Simulation summary

With HSE06+D3(BJ), we obtain for Se substituting for Br (site 1 of 3) in ZrIBr2 [Amm2] (1 in 16) a calculated maximum gap around the Fermi energy of 0.482 eV and a calculated highest occupied to lowest unoccupied eigenvalue gap of 0.000 eV.